## In-doped Cu Σ5 (210)[001] symmetric tilt grain boundary (fcc), solute at the Cu site with the most free volume, 1 atom per 0.86 nm²
DFT-r2SCAN results
remark: this method missed its lab check
segregation energy from a substitutional site in bulk Cu (negative if bound): -0.85 eV